First-principles data

Formula; Space group; System; Theory; Remark; Result
SbSc5Te5; P-1; neutral missing Te atom (v_Te) (site 2 of 3), supercell of 33 atoms; DFT (LDA); -; mean density of states in a window of roughly ±0.4 eV centred on EF 0.513 states/eV per atom
InLa7; Fm-3m; -; BEEF-vdW; -; mean density of states in a window of roughly ±0.4 eV centred on EF 1.611 states/eV per atom
Ca4Cu; Pm-3m; -; r²SCAN-L; doubtful; mean density of states in a window of roughly ±0.4 eV centred on EF 1.031 states/eV per atom
Ir4SrZn8; C2/m; neutral N at an interstitial site (N_i), supercell of 26 atoms; DFT-PBEsol; -; mean density of states in a window of roughly ±0.4 eV centred on EF 0.422 states/eV per atom
Au8Ag3Ga2; Cmmm; -; DFT-PBEsol; -; mean density of states in a window of roughly ±0.4 eV centred on EF 0.301 states/eV per atom
BiCa; P4/mmm; neutral Bi self-interstitial (Bi_i), supercell of 32 atoms; DFT (LDA); -; mean density of states in a window of roughly ±0.4 eV centred on EF 0.346 states/eV per atom
HfYZn2; P4/mmm; Li substitutional on Zn (Li_Zn), 1/16 substitution; r²SCAN+rVV10; -; mean density of states in a window of roughly ±0.4 eV centred on EF 0.662 states/eV per atom
Hf2TaSe6; -; neutral Ta-on-Hf antisite in a sheet, 36-atom cell; r²SCAN+SOC; -; mean density of states in a window of roughly ±0.4 eV centred on EF 0.335 states/eV per atom
technetium trichloride; C2/m; neutral missing Cl atom (v_Cl) (site 2 of 2), supercell of 32 atoms; r²SCAN+rVV10; -; mean density of states in a window of roughly ±0.4 eV centred on EF 0.657 states/eV per atom
HfPdCuIn; F-43m; -; rev-vdW-DF2; -; mean density of states in a window of roughly ±0.4 eV centred on EF 0.395 states/eV per atom
MoSe4V; P-6m2; -; DFT (LDA); -; "mean density of states in a window of roughly ±0.4 eV centred on EF 0.304 states/eV per atom; spin polarization near the Fermi level -19.54 %; maximum site-projected spin moment 1.111 μ_B"
AuCNb2; Cmcm; -; r²SCAN+D3(BJ)+SOC; -; mean density of states in a window of roughly ±0.4 eV centred on EF 0.509 states/eV per atom